DFT results

| compound | space group | system | theory | remark | result |
|---|---|---|---|---|---|
| GaInO4Zn | #10 | gallium self-interstitial (Ga_i), Ga and Zn ordered in rows, charge +2, spin 1/2, about Cs symmetry, nucleus: O with 1 Ga at 1.91 Å, 1 Zn at 2.08 Å and 2 In at 2.22 Å, 2.96 Å from the atom with the most spin, mean of 2 alike | PBEsol on HSE06 geometries | this charge is never the stable one | isotropic hyperfine interaction with the oxygen-17 nucleus -70.0 MHz; b(¹⁷O) in A∥ = a + 2b -8.92 MHz; ¹⁷O quadrupolar coupling constant C_Q -2.68 MHz; ∫(ρ↑ − ρ↓) dV over the atom's Voronoi cell 0.066 electrons |
| low quartz (O2Si) | - | defect pair of an oxygen-site vacancy and an arsenic substitutional on silicon (V_O–As_Si), charge 0, spin 1/2, about C1 symmetry, nucleus: O with 1 Si at 1.62 Å and 1 As at 1.77 Å, 3.42 Å from the atom with the most spin | DD-PBE0 on HSE06 geometries | - | isotropic hyperfine interaction with the oxygen-17 nucleus 15.1 MHz; b(¹⁷O) in A∥ = a + 2b -2.20 MHz; ¹⁷O quadrupolar coupling constant C_Q -7.51 MHz; ∫(ρ↑ − ρ↓) dV over the atom's Voronoi cell 0.006 electrons |
| OZn | - | cobalt substitutional on zinc (Co_Zn), charge 0, spin 3/2, about C3v symmetry, nucleus: O with 4 Zn at 1.97 to 1.98 Å, 4.98 Å from the atom with the most spin, mean of 9 alike | PBEsol on HSE06 geometries | not a gapped ground state in this method | isotropic hyperfine interaction with the oxygen-17 nucleus 2.15 MHz; b(¹⁷O) in A∥ = a + 2b -0.30 MHz; ¹⁷O quadrupolar coupling constant C_Q 0.11 MHz; ∫(ρ↑ − ρ↓) dV over the atom's Voronoi cell 0.002 electrons |
| alpha-Al2O3 | R-3c | vacancy of O next to a vacancy of O, charge +1, spin 1/2, about Ci symmetry, nucleus: O with 4 Al at 1.84 to 1.98 Å, 1.84 Å from the atom with the most spin, mean of 2 alike | HSE | - | isotropic hyperfine interaction with the oxygen-17 nucleus -8.44 MHz; b(¹⁷O) in A∥ = a + 2b -2.01 MHz; ¹⁷O quadrupolar coupling constant C_Q 2.14 MHz; asymmetry parameter η 0.67; ∫(ρ↑ − ρ↓) dV over the atom's Voronoi cell 0.015 electrons; s contribution to the site's PAW-sphere spin magnetisation 0.001 electrons |
| tetragonal O3SrTi | - | magnesium substitutional on titanium (Mg_Ti), charge -1, spin 1/2, about C1 symmetry, nucleus: O with 1 Ti at 1.95 Å, 1 Mg at 2.10 Å and 2 Sr at 2.57 to 2.61 Å, with the most spin | DD-PBE0 on HSE06 geometries | this charge is never the stable one; some of the distortion may be the host's own | isotropic hyperfine interaction with the oxygen-17 nucleus -33.6 MHz; b(¹⁷O) in A∥ = a + 2b -76.4 MHz; ¹⁷O quadrupolar coupling constant C_Q -8.82 MHz; ∫(ρ↑ − ρ↓) dV over the atom's Voronoi cell 0.493 electrons |
| sinoite (N2OSi2) | - | copper substitutional on silicon (Cu_Si), charge 0, spin 3/2, about C1 symmetry, nucleus: O with 1 Si at 1.60 Å and 1 Cu at 1.81 Å, 1.81 Å from the atom with the most spin | PBEsol on HSE06 geometries | - | isotropic hyperfine interaction with the oxygen-17 nucleus -11.7 MHz; b(¹⁷O) in A∥ = a + 2b 5.64 MHz; ¹⁷O quadrupolar coupling constant C_Q -3.39 MHz; ∫(ρ↑ − ρ↓) dV over the atom's Voronoi cell 0.255 electrons |
| anatase TiO2 | I41/amd | vacancy of Ti, charge -3, spin 1/2, about C2v symmetry, nucleus: O with 2 Ti at 1.98 Å, with the most spin | HSE | this charge is never the stable one | isotropic hyperfine interaction with the oxygen-17 nucleus -46.2 MHz; b(¹⁷O) in A∥ = a + 2b -129 MHz; ¹⁷O quadrupolar coupling constant C_Q -15.0 MHz; asymmetry parameter η 0.35; ∫(ρ↑ − ρ↓) dV over the atom's Voronoi cell 0.890 electrons; s contribution to the site's PAW-sphere spin magnetisation 0.012 electrons |
| ordered Hf0.5Zr0.5O2 | #7 | magnesium substitutional on hafnium (Mg_Hf), polar orthorhombic phase, Hf and Zr in alternate (001) planes, charge -1, spin 1/2, about C1 symmetry, nucleus: O with 1 Mg at 2.11 Å, 1 Hf at 2.26 Å and 1 Zr at 2.28 Å, with the most spin | HSE | - | isotropic hyperfine interaction with the oxygen-17 nucleus -46.9 MHz; b(¹⁷O) in A∥ = a + 2b -126 MHz; ¹⁷O quadrupolar coupling constant C_Q -14.6 MHz; asymmetry parameter η 0.05; ∫(ρ↑ − ρ↓) dV over the atom's Voronoi cell 0.854 electrons; s contribution to the site's PAW-sphere spin magnetisation 0.012 electrons |
| monoclinic O2Zr | - | interstitial carbon atom (C_i), charge -1, spin 1/2, about C1 symmetry, nucleus: O with 4 Zr at 2.16 to 2.31 Å, 2.69 Å from the atom with the most spin | PBEsol on HSE06 geometries | this charge is never the stable one | isotropic hyperfine interaction with the oxygen-17 nucleus -15.8 MHz; b(¹⁷O) in A∥ = a + 2b -6.13 MHz; ¹⁷O quadrupolar coupling constant C_Q 0.78 MHz; ∫(ρ↑ − ρ↓) dV over the atom's Voronoi cell 0.045 electrons |
| baddeleyite-type HfO2 | - | interstitial titanium atom (Ti_i), charge +3, spin 1/2, about C1 symmetry, nucleus: O with 1 Ti at 1.95 Å and 3 Hf at 2.13 to 2.23 Å, 1.95 Å from the atom with the most spin | HSE | - | isotropic hyperfine interaction with the oxygen-17 nucleus -2.13 MHz; b(¹⁷O) in A∥ = a + 2b -6.87 MHz; ¹⁷O quadrupolar coupling constant C_Q -0.78 MHz; asymmetry parameter η 0.83; ∫(ρ↑ − ρ↓) dV over the atom's Voronoi cell 0.044 electrons; p-orbital spin population in the atom's PAW sphere 0.021 electrons |
| bixbyite In2O3 | Ia-3 | vacancy of In next to interstitial H, charge -1, spin 1/2, on the In site with 6 O at a mean 2.19 Å, about C1 symmetry, nucleus: O with 1 H at 2.05 Å and 3 In at 2.14 to 2.15 Å, 2.98 Å from the atom with the most spin | DD-PBE0 on HSE06 geometries | this charge is never the stable one | isotropic hyperfine interaction with the oxygen-17 nucleus -4.41 MHz; b(¹⁷O) in A∥ = a + 2b -4.73 MHz; ¹⁷O quadrupolar coupling constant C_Q 2.72 MHz; ∫(ρ↑ − ρ↓) dV over the atom's Voronoi cell 0.025 electrons |
| rutile GeO2 | #136 | nitrogen substitutional on oxygen (N_O), charge 0, spin 1/2, about C2v symmetry, nucleus: O with 3 Ge at 1.88 to 1.92 Å, 2.69 Å from the atom with the most spin, mean of 4 alike | DD-PBE0 on HSE06 geometries | - | isotropic hyperfine interaction with the oxygen-17 nucleus -6.57 MHz; b(¹⁷O) in A∥ = a + 2b -3.38 MHz; ¹⁷O quadrupolar coupling constant C_Q 7.84 MHz; ∫(ρ↑ − ρ↓) dV over the atom's Voronoi cell 0.018 electrons |
| 4H-CSi | - | defect pair of a silicon-site vacancy and an oxygen substitutional on carbon (V_Si–O_C), 4H polytype, charge -1, spin 1/2, on the hexagonal site of C and the quasi-cubic site of Si, about C1 symmetry, nucleus: O with 3 Si at 1.83 Å, part of the defect, 3.52 Å from the atom with the most spin | DD-PBE0 on HSE06 geometries | - | isotropic hyperfine interaction with the oxygen-17 nucleus -0.27 MHz; b(¹⁷O) in A∥ = a + 2b -0.50 MHz; ¹⁷O quadrupolar coupling constant C_Q 6.93 MHz; ∫(ρ↑ − ρ↓) dV over the atom's Voronoi cell 0.003 electrons |
| O4SiZr | #141 | silicon-site vacancy (V_Si), charge -3, spin 1/2, about Cs symmetry, nucleus: O with 2 Zr at 2.06 to 2.15 Å and 1 O at 2.23 Å, with the most spin | r2SCAN on HSE06 geometries | this charge is never the stable one; in a test radical the isotropic part was over 25% off the all-electron value | isotropic hyperfine interaction with the oxygen-17 nucleus -114 MHz; b(¹⁷O) in A∥ = a + 2b -127 MHz |
| rutile O2Sn | #136 | carbon substitutional on oxygen (C_O), charge -1, spin 1/2, about C2v symmetry, nucleus: O with 3 Sn at 2.07 Å, 3.42 Å from the atom with the most spin, mean of 2 alike | HSE | - | isotropic hyperfine interaction with the oxygen-17 nucleus -1.93 MHz; b(¹⁷O) in A∥ = a + 2b -1.22 MHz; ¹⁷O quadrupolar coupling constant C_Q 6.57 MHz; asymmetry parameter η 0.09; ∫(ρ↑ − ρ↓) dV over the atom's Voronoi cell 0.009 electrons; p-orbital spin population in the atom's PAW sphere 0.004 electrons |
| MgO | - | phosphorus substitutional on oxygen (P_O), charge +2, spin 1/2, about C2 symmetry, nucleus: O with 6 Mg at 1.94 to 2.14 Å, 3.15 Å from the atom with the most spin, mean of 2 alike | DD-PBE0 on HSE06 geometries | this charge is never the stable one | isotropic hyperfine interaction with the oxygen-17 nucleus 1.69 MHz; b(¹⁷O) in A∥ = a + 2b 0.08 MHz; ¹⁷O quadrupolar coupling constant C_Q 1.14 MHz; ∫(ρ↑ − ρ↓) dV over the atom's Voronoi cell -0.002 electrons |
| β-Ga2O3 | C2/m | Mg on Ga's site next to a vacancy of O, charge 0, spin 1/2, on the O site with 3 Ga at a mean 1.91 Å and the Ga site with 6 O at a mean 2.00 Å, about C1 symmetry, nucleus: O with 3 Ga at 1.84 to 1.95 Å, 1.84 Å from the atom with the most spin | r2SCAN on HSE06 geometries | this charge is never the stable one; in a test radical the isotropic part was over 25% off the all-electron value | isotropic hyperfine interaction with the oxygen-17 nucleus -49.4 MHz; b(¹⁷O) in A∥ = a + 2b -10.4 MHz |
| cubic O3Y2 | #206 | nitrogen substitutional on oxygen (N_O), charge 0, spin 1/2, about C1 symmetry, nucleus: O with 4 Y at 2.26 to 2.32 Å, 2.94 Å from the atom with the most spin | HSE | - | isotropic hyperfine interaction with the oxygen-17 nucleus -3.83 MHz; b(¹⁷O) in A∥ = a + 2b -3.34 MHz; ¹⁷O quadrupolar coupling constant C_Q -0.88 MHz; asymmetry parameter η 0.56; ∫(ρ↑ − ρ↓) dV over the atom's Voronoi cell 0.019 electrons; s contribution to the site's PAW-sphere spin magnetisation 0.001 electrons |